r2SCAN+SOC run on SrLaPS in R3m finished: conduction-band effective mass = 0.39 mₑ
DFT (PBEsol) run on Al2TeSSe in Cc finished: conduction-band effective mass = 0.35 mₑ
r2SCAN meta-GGA run on YAuO2 in R-3m finished: conduction-band effective mass = 0.42 mₑ
DFT-LDA run on Cd4TaNbN6 in C2 finished: conduction-band effective mass = 0.48 mₑ